Task: estimate the r2SCAN+rVV10 result for melt-quenched amorphous 54La2O3–24Y2O3–22Al2O3 (mol%) (remark: a learned potential made the glass).
Answer: Cahill-Pohl minimum thermal conductivity at 300 K 0.81 W/(m K), Cahill-Pohl minimum thermal conductivity at high temperature 0.90 W/(m K), longitudinal speed of sound 4.96 km/s and transverse speed of sound 2.49 km/s

Task: estimate the HSE06 result for a substitutional titanium impurity at the silicon site in melt-quenched amorphous Si42.86N57.14 (remark: this method failed its lab check in oxides; a learned potential made the glass).
Answer: standard deviation over sites of the transition level above valence band (0/-1) 0.33 eV

Task: estimate the r2SCAN+rVV10 result for melt-quenched amorphous Si0.76Al0.24O0.629N0.834 (remark: a learned potential made the glass).
Answer: harmonic heat capacity (500 K) 0.971 J/(g K) and harmonic heat capacity (600 K) 1.04 J/(g K)

Task: estimate the r2SCAN+rVV10 result for melt-quenched amorphous 64.5SiO2–35.5Na2O (mol%) (remark: a learned potential made the glass; the cells have voids).
Answer: density 2.34 g/cm³

Q: What does r2SCAN+rVV10 give for melt-quenched amorphous N53Si42O5 (mass density 2.909 g cm⁻³) (remark: a learned potential made the glass)?
A: The pressure is -6.8 GPa.

Task: estimate the r2SCAN+rVV10 result for amorphous Ga8Se62S30 (remark: a learned potential made the glass).
Answer: density 3.69 g/cm³

Task: estimate the r²SCAN result for amorphous Si58Al24La9Ta9 oxynitride with 27% N (remark: a learned potential made the glass).
Answer: formation energy -2.472 eV/atom

Q: What does r2SCAN+rVV10 give for melt-quenched amorphous 35.1In2O3–48.6ZnO–16.2SnO2 (mol%) (remark: a learned potential made the glass; this method failed its lab check; its conductivities tend to be low)?
A: The Allen-Feldman thermal conductivity (100 K) is 0.450 W/(m K), the Allen-Feldman thermal conductivity (150 K) is 0.590 W/(m K), the Allen-Feldman thermal conductivity (200 K) is 0.686 W/(m K), the Allen-Feldman thermal conductivity (250 K) is 0.751 W/(m K), the Allen-Feldman thermal conductivity (400 K) is 0.849 W/(m K) and the Allen-Feldman thermal conductivity (500 K) is 0.877 W/(m K).

Task: estimate the HSE06 result for a substitutional carbon impurity at the oxygen site in melt-quenched amorphous Zr18.18Al18.18O63.64 (remark: this method failed its lab check; a learned potential made the glass).
Answer: standard deviation over sites of the transition level above valence band (+2/+1) 0.41 eV, standard deviation over sites of the transition level above valence band (+1/0) 0.38 eV, standard deviation over sites of the transition level above valence band (0/-1) 0.57 eV, standard deviation over sites of the transition level above valence band (-1/-2) 0.55 eV, standard deviation over sites of the transition level above valence band (+2/0) 0.37 eV and standard deviation over sites of the transition level above valence band (+1/-1) 0.25 eV

Task: estimate the r2SCAN+rVV10 result for amorphous Sn39Zn36Ga25 oxide (remark: a learned potential made the glass).
Answer: density 6.037 g/cm³, Young's modulus 120.913 GPa, mean coordination of the cations 5.038, mean bond length 2.007 Å and formation energy -1.770 eV/atom

Q: What does r2SCAN+rVV10 give for melt-quenched amorphous Ge39P12Se27S22 (remark: a learned potential made the glass)?
A: The electronic dielectric constant is 9.50 and the static dielectric constant is 16.9.

Q: What does HSE06 give for a substitutional lead impurity at the hafnium site in melt-quenched amorphous La18.18Hf18.18O63.64 (remark: this method failed its lab check; a learned potential made the glass)?
A: The standard deviation over sites of the transition level above valence band (0/-1) is 0.39 eV, the standard deviation over sites of the transition level above valence band (-1/-2) is 0.45 eV and the standard deviation over sites of the transition level above valence band (0/-2) is 0.26 eV.